Simulation summary

r2SCAN run on Al4Ba (I4/mmm, tetragonal) finished: average Ba vibrational frequency ω_av = 91 1/cm, average Al vibrational frequency ω_av = 221 1/cm